Simulation summary

scalar-relativistic MP2 gives a two-atom system of uncharged Co and In in free space (lowest electronic state found, relative to the separate atoms) (remark: not checked against measurements; far from CCSD(T), as second order isn't enough) an interaction energy at a separation of 1.5 Å of 15.09 eV and an interaction energy at a separation of 1.6 Å of 8.956 eV.

scalar-relativistic MP2 gives a two-atom system of uncharged Si and As in free space (lowest electronic state found, relative to the separate atoms) (remark: not checked against measurements) an interaction energy at a separation of 1.8 Å of -1.897 eV and an interaction energy at a separation of 2 Å of -3.071 eV.

scalar-relativistic CCSD(T) gives an isolated pair of neutral Nb and Pd atoms (lowest electronic state found, relative to the separate atoms) (remark: not checked against measurements; less sure, as one determinant describes the pair poorly) an interaction energy at a separation of 0.6 Å of 1555.6 eV, an interaction energy at a separation of 1.1 Å of 117.1 eV, an interaction energy at a separation of 2 Å of -1.893 eV and an interaction energy at a separation of 2.2 Å of -2.663 eV.

scalar-relativistic r2SCAN predicts that a two-atom system of uncharged V and Kr in free space (lowest electronic state found, relative to the separate atoms) (remark: not checked against measurements) has an interaction energy at a separation of 0.25 Å of 8776.4 eV, an interaction energy at a separation of 0.3 Å of 5755.8 eV, an interaction energy at a separation of 0.35 Å of 3992.9 eV, an interaction energy at a separation of 0.4 Å of 2726.3 eV, an interaction energy at a separation of 0.45 Å of 1917.0 eV and an interaction energy at a separation of 0.5 Å of 1394.3 eV.

scalar-relativistic Hartree-Fock predicts that an isolated pair of neutral Ca and V atoms (lowest electronic state found, relative to the separate atoms) (remark: not checked against measurements) has an interaction energy at a separation of 1.8 Å of 6.031 eV, an interaction energy at a separation of 2 Å of 3.959 eV, an interaction energy at a separation of 2.2 Å of 2.632 eV and an interaction energy at a separation of 2.4 Å of 1.705 eV.

scalar-relativistic MP2 predicts that a two-atom system of uncharged P and K in free space (lowest electronic state found, relative to the separate atoms) (remark: not checked against measurements) has an interaction energy at a separation of 2 Å of 2.184 eV, an interaction energy at a separation of 2.2 Å of 0.792 eV, an interaction energy at a separation of 2.4 Å of -0.132 eV and an interaction energy at a separation of 2.6 Å of -0.614 eV.

scalar-relativistic ωB97M-V gives a two-atom system of uncharged La and W in free space (lowest electronic state found, relative to the separate atoms) (remark: not checked against measurements) an interaction energy at a separation of 0.4 Å of 8750.3 eV, an interaction energy at a separation of 0.45 Å of 6053.1 eV, an interaction energy at a separation of 0.5 Å of 4337.6 eV, an interaction energy at a separation of 0.6 Å of 2378.1 eV, an interaction energy at a separation of 0.7 Å of 1359.2 eV and an interaction energy at a separation of 0.8 Å of 804.2 eV.

scalar-relativistic ωB97M-V gives a two-atom system of uncharged He and Hg in free space (lowest electronic state found, relative to the separate atoms) (remark: not checked against measurements) an interaction energy at a separation of 0.8 Å of 59.92 eV, an interaction energy at a separation of 0.9 Å of 38.81 eV, an interaction energy at a separation of 1 Å of 25.65 eV, an interaction energy at a separation of 1.1 Å of 17.26 eV, an interaction energy at a separation of 1.2 Å of 11.83 eV and an interaction energy at a separation of 1.3 Å of 8.266 eV.

scalar-relativistic r2SCAN gives a two-atom system of uncharged V and Zr in free space (lowest electronic state found, relative to the separate atoms) (remark: not checked against measurements; r2SCAN's free V atom has a configuration that isn't the lowest in CCSD(T); r2SCAN's free Zr atom has a configuration that isn't the lowest in CCSD(T)) an interaction energy at a separation of 1.5 Å of 5.480 eV, an interaction energy at a separation of 1.6 Å of 1.570 eV, an interaction energy at a separation of 1.8 Å of -1.591 eV and an interaction energy at a separation of 2 Å of -2.143 eV.

scalar-relativistic PBE0 gives a two-atom system of uncharged Se and Nb in free space (lowest electronic state found, relative to the separate atoms) (remark: not checked against measurements) an interaction energy at a separation of 1.3 Å of 46.38 eV, an interaction energy at a separation of 1.4 Å of 28.76 eV, an interaction energy at a separation of 1.5 Å of 16.89 eV, an interaction energy at a separation of 1.6 Å of 8.924 eV, an interaction energy at a separation of 1.8 Å of 0.078 eV and an interaction energy at a separation of 2 Å of -3.516 eV.

scalar-relativistic CCSD(T) gives an isolated pair of neutral Se and Ru atoms (lowest electronic state found, relative to the separate atoms) (remark: not checked against measurements) an interaction energy at a separation of 1.6 Å of 6.306 eV, an interaction energy at a separation of 1.8 Å of -0.152 eV and an interaction energy at a separation of 2 Å of -2.820 eV.

scalar-relativistic LDA gives a two-atom system of uncharged Al and Tl in free space (lowest electronic state found, relative to the separate atoms) (remark: not checked against measurements; lacks spin-orbit coupling, which matters here) an interaction energy at a separation of 1.6 Å of 9.578 eV, an interaction energy at a separation of 1.8 Å of 3.227 eV, an interaction energy at a separation of 2 Å of 0.217 eV, an interaction energy at a separation of 2.2 Å of -1.140 eV and an interaction energy at a separation of 2.4 Å of -1.661 eV.

scalar-relativistic ωB97M-V predicts that a two-atom system of uncharged Kr and Lu in free space (lowest electronic state found, relative to the separate atoms) (remark: not checked against measurements) has an interaction energy at a separation of 3.75 Å of 0.006 eV.

scalar-relativistic CCSD(T) predicts that a two-atom system of uncharged Rb and Hf in free space (lowest electronic state found, relative to the separate atoms) (remark: not checked against measurements; lacks spin-orbit coupling, which matters here) has an interaction energy at a separation of 1.1 Å of 146.7 eV, an interaction energy at a separation of 1.2 Å of 97.88 eV, an interaction energy at a separation of 1.3 Å of 66.64 eV, an interaction energy at a separation of 1.4 Å of 45.87 eV, an interaction energy at a separation of 1.5 Å of 31.98 eV and an interaction energy at a separation of 1.6 Å of 22.42 eV.

scalar-relativistic LDA gives a two-atom system of uncharged Na and Zn in free space (lowest electronic state found, relative to the separate atoms) (remark: not checked against measurements) an interaction energy at a separation of 0.45 Å of 888.0 eV, an interaction energy at a separation of 0.5 Å of 651.8 eV, an interaction energy at a separation of 0.6 Å of 374.1 eV, an interaction energy at a separation of 0.7 Å of 229.2 eV, an interaction energy at a separation of 0.8 Å of 141.0 eV and an interaction energy at a separation of 0.9 Å of 85.37 eV.

scalar-relativistic ωB97M-V gives an isolated pair of neutral Tc and Au atoms (lowest electronic state found, relative to the separate atoms) (remark: not checked against measurements) an interaction energy at a separation of 0.4 Å of 7727.6 eV, an interaction energy at a separation of 0.45 Å of 5375.9 eV, an interaction energy at a separation of 0.5 Å of 3825.2 eV, an interaction energy at a separation of 0.6 Å of 2090.2 eV, an interaction energy at a separation of 0.7 Å of 1210.8 eV and an interaction energy at a separation of 0.8 Å of 712.1 eV.